| Formula | Case | Functional | Remark | Result |
|---|---|---|---|---|
| SiH2Br2 adsorbed on α-cristobalite SiO2(101) with 4.9 single silanols per nm² | coverage 0.61 per nm², intact | r2SCAN+rVV10 | - | shortest O-H···Br hydrogen bond length, from surface H to acceptor Br 2.52 Å; largest change in Br-Si bond length on adsorption 0.021 Å; largest change in Si-H bond length on adsorption -0.003 Å |
| pyrrole adsorbed on amorphous Al2O3 with 7.2 OH per nm² | coverage 0.90 per nm², intact | r2SCAN+rVV10 | one small patch, and a learned potential made the glass; the surface is metastable, as it has a lower form; a bond of the surface opens | shortest hydrogen bond donated by the adsorbate's N-H group, H···O distance 1.88 Å; largest change in N-H bond length on adsorption 0.024 Å |
| Sn(NMe2)4 adsorbed on β-Si3N4(0001) with 6.0 NH2 and 6.0 NH per nm² | coverage 0.67 per nm², intact | r2SCAN+rVV10 | - | shortest N-H···N hydrogen bond length, from surface H to acceptor N 2.15 Å; largest change in Sn-N bond length on adsorption 0.018 Å; largest change in C-H bond length on adsorption 0.011 Å |